crystal	space group	case	method	result
diplatinum silicide (Pt2Si)	I4/mmm	-	DFT-PBE	DOS within ~0.2 eV of E_F 0.253 states/eV per atom; mean Fermi speed 10.44 10⁵ m/s
Al2InSb3	P1	substitutional Zn impurity at the Al site (site 4 of 4), 1 out of 8	DFT-PBEsol	calculated width of the largest electronic gap close to E_F 0.698 eV; calculated energy gap between occupied and unoccupied states 0.000 eV